r²SCAN gives an O atom (of a hydroxyl; neighbours Ga at 1.88 Å (which has 4 O), Zn at 2.27 Å (5 O); H at 0.983 Å; 0.98 Å from the defect) at interstitial H (charge -1; as a hydroxyl; nearest metals Zn at 2.2 Å, Ga at 2.4 Å, Ga at 2.6 Å, In at 2.7 Å and Ga at 3.1 Å) in InGaZnO₄ in the amorphous state (remark: such values missed their lab check; a learned potential made the glass; the structure isn't a minimum in HSE06; metals trap two of the electrons, and in HSE06 such forms are almost never as stable as charge +1; includes a lasting rearrangement of the glass) an oxygen-17 quadrupolar coupling C_Q of 5.60 MHz and a quadrupolar asymmetry parameter η_Q of 0.78.